First-principles data

Al2 Ca1 P2 (P63/mmc)
functional: DFT-HSE06
total magnetic moment per atom: 0.00 Bohr magnetons per atom

Fe2 O7 Sr3 (I4/mmm)
functional: a learned potential, on slabs that it relaxed and DFT didn't
⟨γ⟩_Wulff (MLIP-relaxed slabs, not DFT-relaxed): 0.94 J/m^2
percentage area of the dominant form in the equilibrium habit, from slabs optimised with a machine-learned interatomic potential and not DFT: 41 %
Wulff shape flatness (MLIP-relaxed slabs, no DFT relaxation): 1.321
elongation of the Wulff construction from slabs optimized with a machine learning interatomic potential but not with DFT: 1
Wulff shape sphericity (MLIP-relaxed slabs, no DFT relaxation): 0.86

Sc6Mg2O (Fm-3m)
functional: r2SCAN+rVV10
volume: 20.7 A^3/atom

Au2CdZn (P4/mmm)
functional: DFT-r2SCAN
theoretical E_g: 0.00 eV

TlBiTe2 (thallium bismuth telluride) (R-3m)
functional: r2SCAN+rVV10
E_form: -0.35 eV atom⁻¹

Ir1 Mo1 Ta2 (P42/mmc)
functional: DFT-r2SCAN
theoretical density: 16.43 g/cc
E_compound − E_competing phases: 101 meV/atom
E_coh per atom: 7.54 eV atom⁻¹
DOS(E_F): 0.94 per eV per atom

Br4 I3 Nb3 Se1(0001) slab (P3m1)
functional: HSE06, as a correction to r2SCAN+rVV10
remark: from the mean of two unlike faces
ionization energy (HSE06): 5.80 eV
electron affinity (EA) from the HSE06 hybrid functional: 4.31 eV

Co4 Ga11 Mn9 (C2/m)
functional: DFT-r2SCAN
remark: the magnetic order is undecided
largest site-resolved magnetic moment: 3.83 μ_B
μ_0M: 0.00 T
abs(P(E_F)): 0.00 %
energy by which FM order is favored over the best competing order: -33 meV per magnetic atom

Mg2PdCd2 (I4/mmm)
functional: DFT-r2SCAN
shear modulus: 23 GPa
modulus of elasticity in tension: 62 GPa

Cr3GaN (P-4m2)
functional: DFT-r2SCAN
E_form: -0.35 eV atom⁻¹

BaSeO3 (P21/m), (001) surface
functional: band alignment (HSE06, as a correction to r2SCAN+rVV10)
remark: about 0.3 eV less on a face of like energy
E_CBM − E_CBM(CdTe) for the most stable facet in HSE06: 3.00 eV

Sr3GaP3 (Cmce)
functional: an optimally tuned hybrid with spin-orbit coupling
theoretical E_g: 1.60 eV